{"formula": "Ca6GeO2Si", "sg": "#225", "xc": "LDA", "remark": "doubtful: it includes the strain energy of another functional's geometry", "ΔH_mix relative to Ca3GeO (Pm-3m) and Ca3SiO (Pm-3m) [meV per atom]": 0.039}
{"formula": "CsO", "sg": "#64", "case": "(110) facet, 8.0 Å thick film", "xc": "MS1", "remark": "doubtful: it includes the strain energy of another functional's geometry", "surface energy σ [J m⁻²]": 0.20}